Within optB88-vdW//rev-vdW-DF2, CCHCHCCCHCHC* → CHCHCCCHCHC* + C* on Ir(100) (remark: not checked against measurements) is found to have a reaction energy (each species adsorbed separately) of -0.36 eV. the reaction N2H4* → 2 NH2* on Ru(0001) precovered with 1.9 chd per nm² (1.59 nm² cell, chd: 1,3-cyclohexadiene) was studied in rev-vdW-DF2 (remark: not checked against measurements), where its reaction energy (each species adsorbed separately) equals -1.93 eV. the reaction Hacac* → acac* + H* on Rh(100) (Hacac: acetylacetone (enol), acac: acetylacetonate) was studied in optB88-vdW//rev-vdW-DF2 (remark: not checked against measurements), where its reaction energy (each species adsorbed separately) equals 0.02 eV. the reaction Ru(dmbd)(CO)3* → Ru(dmbd)(CO)2* + CO* on Al/Ru-terminated RuAl(110) (dmbd: 2,3-dimethylbutadiene) was studied in r2SCAN+rVV10//rev-vdW-DF2 (remark: this method puts whole depositions too far uphill; the slab's lower magnetic state isn't used), where its reaction energy (each species adsorbed separately) equals -1.40 eV. the reaction AlH2(Cp)* → AlH2* + (Cp)* on Al-terminated Ni2Al3(10-11) was studied in RPBE//rev-vdW-DF2 (remark: this method puts whole depositions too far uphill; an adsorbate's ring lies on the surface, and has nearly left its metal), where its reaction energy (each species adsorbed separately) equals -0.67 eV. The reaction Mg-O-H* + Sn(NMe2)4 → Mg-O-Sn(NMe2)3* + HNMe2 (next cycle's ligand exchange; following O-H* + MgCp2 → O-Mg(C5H5)* + CpH and then O-Mg(C5H5)* + H2O → O-Mg(OH)* + CpH; the grafted Mg is bonded to two O and one OH of the surface) on α-cristobalite SiO2(101) with 4.9 single silanols per nm² (1.63 nm² cell) was studied in RPBE//r2SCAN+rVV10 (remark: not checked against measurements; the reference surface relaxed to a lower form; the starting fragment isn't quite the equation's), where its reaction energy (from the separated reactants to the separated products) equals -0.38 eV, its reaction energy (from the separated reactants to the adsorbed products, before desorption) equals -0.39 eV and its desorption energy of the gaseous product equals 0.01 eV. Within rev-vdW-DF2//r2SCAN+rVV10, the etch step *Al + *NH2 + HCl(g) → *Al-Cl + NH3(g) (HCl turning NH2 into NH3; once the site has reacted with 1 HCl) on AlN(101̄0) surface with one terminal Al-F bond per top-layer Al and one terminal N-H bond per top-layer N (cell area 0.93 nm²) (remark: not checked against measurements; includes the relief of any strain from the step before) is found to have a reaction energy (from the separated reactants to the separated products) of -0.64 eV and a reaction energy (from the separated reactants to the adsorbed products, before desorption) of -0.46 eV. the reaction C2H6* → 2 CH3* on Al-terminated D023-ZrAl3(110) was studied in rev-vdW-DF2 (remark: not checked against measurements), where its reaction energy (each species adsorbed separately) equals 0.05 eV. Within r2SCAN+rVV10//rev-vdW-DF2, the reaction Al(CH3CH(CH2)CH3)3I* + Cu* → Al(CH3CH(CH2)CH3)2I* + Cu(CH3CH(CH2)CH3)* on Al/Cu-terminated θ-CuAl2(101) (remark: this method puts whole depositions too far uphill; a bond is so stretched that an adsorbate may be little more than its pieces) is found to have a reaction energy (each species adsorbed separately) of -0.55 eV. cleavage of SiH₄* into SiH₃* + H* on a NiSi₂(111) slab terminated by Si and pre-covered by 1.7 PF₃ per nm² (supercell area of 1.15 nm²) was studied in r2SCAN+rVV10//rev-vdW-DF2 (remark: not checked against measurements; an adsorbed state may be short-lived), where its reaction energy (each species adsorbed separately) equals -1.01 eV. AlH₃Cl* → AlH₂Cl* + H* on Al/Cu-terminated η2-CuAl(001) (axes b < c < a) was studied in RPBE//rev-vdW-DF2 (remark: this method puts whole depositions too far uphill), where its reaction energy (each species adsorbed separately) equals 0.22 eV.